First-principles data

r²SCAN gives gamma-manganese(II) sulfide (P6$_3$mc) a modulus of elasticity in shear of 17.6 GPa, a tensile modulus of 48.1 GPa, a Poisson's ratio σ of 0.37, a density of 3.38 g/cm^3, a B of 59.8 GPa and a universal anisotropy index A^U of 0.14. When it is measured, the density is 3.248 g/cm³ (wurtzite). When MnS (alabandite, Fm-3m) is measured, the bulk modulus is 81 GPa (isothermal, static compression).
r²SCAN gives TiRh$_4$Zn$_2$Ga (P4/mmm) a modulus of elasticity in shear of 94.0 GPa, a tensile modulus of 245 GPa, a Poisson's ratio σ of 0.31, a density of 10.1 g/cm^3, a B of 211 GPa and a universal anisotropy index A^U of 0.12.
r²SCAN predicts that Au$_8$Al (I4/mmm) has a modulus of elasticity in shear of 15.9 GPa, a tensile modulus of 46.2 GPa, a Poisson's ratio σ of 0.45, a density of 17.2 g/cm^3, a B of 153 GPa and a universal anisotropy index A^U of 1.4.
r²SCAN gives HfMn$_2$Pd$_9$ (P4/mmm) a modulus of elasticity in shear of 67.1 GPa, a tensile modulus of 178 GPa, a Poisson's ratio σ of 0.32, a density of 11.4 g/cm^3, a B of 169 GPa and a universal anisotropy index A^U of 0.93.
r²SCAN gives BaBiRuO6 (P312) a modulus of elasticity in shear of 33.9 GPa, a tensile modulus of 89.9 GPa, a Poisson's ratio σ of 0.33, a density of 6.16 g/cm^3, a B of 79.1 GPa and a universal anisotropy index A^U of 1.1.
r2SCAN+rVV10 gives β-gold monoselenide a modulus of elasticity in shear of 12.2 GPa, a tensile modulus of 32.6 GPa, a Poisson's ratio σ of 0.33, a density of 9.78 g/cm^3, a B of 27.1 GPa and a universal anisotropy index A^U of 6.4.
r²SCAN predicts that ScTiFeSi2 (C2/m) has a modulus of elasticity in shear of 91.7 GPa, a tensile modulus of 220 GPa, a Poisson's ratio σ of 0.20, a density of 4.51 g/cm^3, a B of 123 GPa and a universal anisotropy index A^U of 0.10.
r²SCAN predicts that Ta4Nb5Rh2 (C2/m) has a modulus of elasticity in shear of 72.3 GPa, a tensile modulus of 194 GPa, a Poisson's ratio σ of 0.34, a density of 12.2 g/cm^3, a B of 208 GPa and a universal anisotropy index A^U of 0.08.
r²SCAN gives Y$_2$TaNbGe$_2$ (P$\bar{4}$m2) a modulus of elasticity in shear of 59.9 GPa, a tensile modulus of 152 GPa, a Poisson's ratio σ of 0.27, a density of 7.81 g/cm^3, a B of 109 GPa and a universal anisotropy index A^U of 1.9.
r²SCAN gives Ho$_2$Co$_2$Al (Immm) a modulus of elasticity in shear of 32.7 GPa, a tensile modulus of 87.3 GPa, a Poisson's ratio σ of 0.34, a density of 8.64 g/cm^3, a B of 85.9 GPa and a universal anisotropy index A^U of 0.64.
r²SCAN gives Ca$_2$Pd$_2$Ga$_3$ (C2/m) a modulus of elasticity in shear of 33.5 GPa, a tensile modulus of 86.6 GPa, a Poisson's ratio σ of 0.29, a density of 5.96 g/cm^3, a B of 64.8 GPa and a universal anisotropy index A^U of 1.6.
r²SCAN gives Rb$_2$MgH$_4$ (Pnma) a modulus of elasticity in shear of 7.3 GPa, a tensile modulus of 18.6 GPa, a Poisson's ratio σ of 0.27, a density of 2.31 g/cm^3, a B of 13.6 GPa and a universal anisotropy index A^U of 1.6.
r²SCAN gives strontium nitride (Sr$_3$N$_2$) (R$\bar{3}$) a modulus of elasticity in shear of 24.3 GPa, a tensile modulus of 62.1 GPa, a Poisson's ratio σ of 0.28, a density of 4.05 g/cm^3, a B of 46.0 GPa and a universal anisotropy index A^U of 0.28.
r²SCAN predicts that Mg$_2$In$_8$Sn (P4/mmm) has a modulus of elasticity in shear of 8.5 GPa, a tensile modulus of 24.1 GPa, a Poisson's ratio σ of 0.41, a density of 6.36 g/cm^3, a B of 43.5 GPa and a universal anisotropy index A^U of 0.47.
r²SCAN gives Mg$_4$Ir$_2$GaSi (P$\bar{6}$m2) a modulus of elasticity in shear of 57.1 GPa, a tensile modulus of 146 GPa, a Poisson's ratio σ of 0.28, a density of 7.06 g/cm^3, a B of 102 GPa and a universal anisotropy index A^U of 0.31.
r²SCAN gives Hf$_6$IrSb$_2$ (P$\bar{6}$2m) a modulus of elasticity in shear of 72.9 GPa, a tensile modulus of 186 GPa, a Poisson's ratio σ of 0.27, a density of 13.2 g/cm^3, a B of 137 GPa and a universal anisotropy index A^U of 0.18.
r²SCAN gives LaNi$_2$Au (Pmma) a modulus of elasticity in shear of 27.0 GPa, a tensile modulus of 74.5 GPa, a Poisson's ratio σ of 0.38, a density of 10.6 g/cm^3, a B of 101 GPa and a universal anisotropy index A^U of 7.4.
r²SCAN predicts that Hf$_3$ZrSn$_2$C$_2$ (P3m1) has a modulus of elasticity in shear of 91.8 GPa, a tensile modulus of 227 GPa, a Poisson's ratio σ of 0.24, a density of 10.5 g/cm^3, a B of 144 GPa and a universal anisotropy index A^U of 0.09.
r2SCAN+U predicts that Sr$_3$MnSi$_2$O$_8$ (P$\bar{3}$m1) has a modulus of elasticity in shear of 56.0 GPa, a tensile modulus of 143 GPa, a Poisson's ratio σ of 0.28, a density of 4.52 g/cm^3, a B of 106 GPa and a universal anisotropy index A^U of 0.38.
r2SCAN+rVV10 gives AgCuInGaTe$_4$ (I$\bar{4}$) a modulus of elasticity in shear of 19.6 GPa, a tensile modulus of 52.1 GPa, a Poisson's ratio σ of 0.33, a density of 6.00 g/cm^3, a B of 50.8 GPa and a universal anisotropy index A^U of 0.82.
r²SCAN predicts that Nd$_2$Cu$_2$O$_5$ (Pbam) has a modulus of elasticity in shear of 62.0 GPa, a tensile modulus of 163 GPa, a Poisson's ratio σ of 0.31, a density of 7.65 g/cm^3, a B of 142 GPa and a universal anisotropy index A^U of 1.3.
r²SCAN predicts that Ti4C2BiAs (P-6m2) has a modulus of elasticity in shear of 82.5 GPa, a tensile modulus of 208 GPa, a Poisson's ratio σ of 0.26, a density of 7.12 g/cm^3, a B of 145 GPa and a universal anisotropy index A^U of 0.04.
r²SCAN predicts that SrAsF$_5$ (Pbcm) has a modulus of elasticity in shear of 21.3 GPa, a tensile modulus of 54.4 GPa, a Poisson's ratio σ of 0.28, a density of 4.12 g/cm^3, a B of 40.7 GPa and a universal anisotropy index A^U of 0.69.
r²SCAN predicts that YNiIrGe$_2$ (P4/nmm) has a modulus of elasticity in shear of 76.3 GPa, a tensile modulus of 197 GPa, a Poisson's ratio σ of 0.29, a density of 9.76 g/cm^3, a B of 154 GPa and a universal anisotropy index A^U of 0.04.